Simulation summary

With N12, we obtain for Ti3Ag3S8 (R-3m) an electronic DOS in a window of about ±0.4 eV centered on the Fermi energy of 0.353 states/eV per atom.
Calculations on the point defect Y_Sn[0] (12-fold site) in Y2Sn3Sb (I41/amd, no. 141) (supercell size: 24 atoms) with LAK yield an electronic DOS in a window of about ±0.4 eV centered on the Fermi energy of 0.427 states/eV per atom.
Calculations on the point defect Mo_Sb in Hf4C2SbTe (P-6m2, no. 187) (on 1 of 4 sublattice sites) with r²SCAN yield an electronic DOS in a window of about ±0.4 eV centered on the Fermi energy of 0.326 states/eV per atom.
Calculations on the point defect Au_Pd[0] (site 2 of 2) in Pd3Au (I4/mmm, no. 139) (supercell size: 32 atoms) with r²SCAN+SOC yield an electronic DOS in a window of about ±0.4 eV centered on the Fermi energy of 1.303 states/eV per atom.
With r²SCAN+rVV10, we obtain for Hf4FeNiAs2 (Pm) an electronic DOS in a window of about ±0.4 eV centered on the Fermi energy of 0.626 states/eV per atom.
With r²SCAN, we obtain for the point defect Zr_V in bcc vanadium (on 1 of 32 sublattice sites) an electronic DOS in a window of about ±0.4 eV centered on the Fermi energy of 1.562 states/eV per atom.
With r²SCAN, we obtain for the point defect Nb_V (next to 6 Se) in Hf3V2Se9Te (P3m1, no. 156) (on 1 of 6 sublattice sites) an electronic DOS in a window of about ±0.4 eV centered on the Fermi energy of 0.294 states/eV per atom, a spin polarization near EF of 72.34 %, a total spin moment ms of the cell of 6.515 Bohr magnetons and a highest spin magnetic moment among all atomic sites of 1.720 Bohr magnetons.
Calculations on WNiRu3 (Cm, no. 8) with GGA-PBEsol yield an electronic DOS in a window of about ±0.4 eV centered on the Fermi energy of 0.875 states/eV per atom and a ΔE_mix vs. I4/m WNi4 and I4/m WRu4 of 22.75 meV atom⁻¹.
Calculations on the point defect V_Ca[0] in Ca2Pt3Cu (R-3m, no. 166) (supercell size: 24 atoms) with DFT-LDA yield an electronic DOS in a window of about ±0.4 eV centered on the Fermi energy of 0.489 states/eV per atom.
With BEEF-vdW, we obtain for the point defect V_Yb[0] in YbPt2B (P6222, no. 180) (supercell size: 36 atoms) an electronic DOS in a window of about ±0.4 eV centered on the Fermi energy of 0.382 states/eV per atom.
Calculations on the point defect Vac_Ru[0] (14-fold site) in V2MoRu3 (P4/mmm, no. 123) (supercell size: 24 atoms) with GGA-PBEsol yield an electronic DOS in a window of about ±0.4 eV centered on the Fermi energy of 0.963 states/eV per atom.
Calculations on a neutral Sr vacancy in Sr2IrN2 (I4/mmm) (25-atom cell) with vdW-DF2 yield an electronic DOS in a window of about ±0.4 eV centered on the Fermi energy of 0.546 states/eV per atom.
With rev-vdW-DF2, we obtain for Ca2Pd4ZnGe3 (P-4m2, no. 115) an electronic DOS in a window of about ±0.4 eV centered on the Fermi energy of 0.512 states/eV per atom.
With GGA-PBEsol, we obtain for the point defect Ge_Al (5-fold site) in Ca2MgZn4Al3 (C222, no. 21) (on 1 of 9 sublattice sites) an electronic DOS in a window of about ±0.4 eV centered on the Fermi energy of 0.406 states/eV per atom.
With r²SCAN+rVV10, we obtain for Zr2Ni4GaSb (P-3m1) an electronic DOS in a window of about ±0.4 eV centered on the Fermi energy of 0.499 states/eV per atom.
With WC, we obtain for the point defect Al_Zn (site 2 of 5) in TiAg3Zn12 (P4/mmm, no. 123) (with 8.33% aluminum) an electronic DOS in a window of about ±0.4 eV centered on the Fermi energy of 0.381 states/eV per atom.